ordered CuTe0.6Se0.4 in #59; r2SCAN+rVV10; volume: 21.2 Å³ per atom